First-principles data

Calculations on the surface reaction MoONCl3(ads) → MoOCl3(ads) + N(ads) on the Mo/N termination of β-Mo2N(001) with optB88-vdW//rev-vdW-DF2 (remark: this method puts whole depositions too far uphill) yield a reaction energy (each species adsorbed separately) of -1.35 eV.
With HSE06-D3(BJ)//r2SCAN+rVV10 with a ωB97M-V cluster correction, we obtain for the reaction F* + H* → HF(g) (recombinative desorption) at two bonded surface atoms (Si-F and Ge-H) on otherwise H-covered Si(110) (1.25 nm² cell) (remark: not checked against measurements) a reaction energy (to the separated products) of 2.90 eV, a reaction energy (to the adsorbed products, before desorption) of 2.63 eV and a desorption energy of the gaseous product of 0.27 eV.
With RPBE//rev-vdW-DF2, we obtain for ScBr3* + AlCl2* → AlBrCl2* + ScBr2* on Al3Sc(111) (Al/Sc termination) (remark: this method puts whole depositions too far uphill) a reaction energy (each species adsorbed separately) of 0.87 eV.
Calculations on the reaction Al(CH3)2(Cp)* → Al(CH3)(Cp)* + CH3* on Al-terminated γ-TiAl(110) with RPBE//rev-vdW-DF2 (remark: this method puts whole depositions too far uphill) yield a reaction energy (each species adsorbed separately) of -0.25 eV.